Simulation summary

According to transition-state theory on ωB97M-V//r²SCAN+rVV10, the reaction O-H* + Ru(EtCp)(dmpd) → O-Ru(EtCp)* + Hdmpd (Ru(EtCp)(dmpd) = (2,4-dimethylpentadienyl)(ethylcyclopentadienyl)ruthenium) at a full inhibitor layer of acetic acid (bound by AcOH + OH* → C2H3O2* + H2O; 0.7 per nm²) on methylated a-SiO2 (SiOCH model) with 2.8 Si-CH3 and 1.4 OH per nm² (1.45 nm² cell, gas at 10 Pa) (remark: not checked against measurements; one patch of a glass that a learned potential made; the slab may have a lower form; the top may be a constrained point on the way into the layer; with estimated vibrations) has a Arrhenius activation energy of the reaction from the adsorbed state (250 °C) of 1.67 eV, a log10 of the rate constant of the reaction from the adsorbed state in s⁻¹ (250 °C) of -2.9, a log10 of the reverse rate constant in s⁻¹ (250 °C) of 6.8 and a log10 of the reaction probability per collision (250 °C) of -15.5.
At the transition-state theory on rev-vdW-DF2//r²SCAN+rVV10 level, the reaction [C6H5S]* + Mo(CO)6 → [C6H5S]Mo(CO)5* + CO at a full inhibitor layer of benzenethiol (bound by PhSH + NH2* → C6H5S* + NH3; 3.4 per nm²) on amorphous Si3N4 surface with 4.3 NH2 nm⁻² and 4.3 NH nm⁻² (1.16 nm² cell, gas at 10 Pa) (remark: not checked against measurements; an unconfirmed saddle; its edge-sharing tetrahedra may be unusually reactive; one patch of a glass that a learned potential made; the slab has a lower form; with estimated vibrations) shows a Arrhenius activation energy of the reaction from the adsorbed state (250 °C) of 2.78 eV, a log10 of the rate constant of the reaction from the adsorbed state in s⁻¹ (250 °C) of -14.6, a log10 of the reverse rate constant in s⁻¹ (250 °C) of 6.5 and a log10 of the reaction probability per collision (250 °C) of -28.5.
According to transition-state theory on optB88-vdW//r²SCAN+rVV10, the reaction Hf(NMe2)4 → C8H23HfN4* + H* (by C-H scission; Hf(NMe2)4 = tetrakis(dimethylamido)hafnium) at a full inhibitor layer of ethanethiol (bound by EtSH → C2H5S* + ½ H2; 6.3 per nm²), less one molecule per cell, on clean ruthenium (0001) surface (1.57 nm² cell, gas at 10 Pa) (remark: not checked against measurements; with estimated vibrations) has a Arrhenius activation energy of the reaction from the adsorbed state (250 °C) of 1.67 eV, a log10 of the rate constant of the reaction from the adsorbed state in s⁻¹ (250 °C) of -7.5 and a log10 of the reaction probability per collision (250 °C) of -19.7.
At the transition-state theory on r²SCAN+rVV10 level, the reaction Mo(cht)(CO)3 → C10H7MoO3* + H* (by C-H scission; Mo(cht)(CO)3 = tricarbonyl(cycloheptatriene)molybdenum) at a full inhibitor layer of aniline (bound by aniline → C6H6N* + ½ H2; 2.0 per nm²) on clean tungsten (110) surface (1.48 nm² cell, gas at 10 Pa) (remark: not checked against measurements; with estimated vibrations) shows a Arrhenius activation energy of the reaction from the adsorbed state (250 °C) of 0.16 eV, a log10 of the prefactor of the reaction from the adsorbed state in s⁻¹ (250 °C) of 13.1, a log10 of the rate constant of the reaction from the adsorbed state in s⁻¹ (250 °C) of 11.5, a log10 of the reverse rate constant in s⁻¹ (250 °C) of 6.9 and a log10 of the reaction probability per collision (250 °C) of 0.0.
At the transition-state theory on rev-vdW-DF2//r²SCAN+rVV10 level, the reaction O-H* + MoCl5 → O-MoCl4* + HCl at a full inhibitor layer of butanethiol (bound by BuSH + OH* → C4H9S* + H2O; 3.3 per nm²), less one molecule per cell, on amorphous HfO2 with 6.7 OH/nm² (1.19 nm² cell, gas at 10 Pa) (remark: not checked against measurements; one patch of a glass that a learned potential made; with estimated vibrations) shows a Arrhenius activation energy of the reaction from the adsorbed state (400 °C) of 0.46 eV.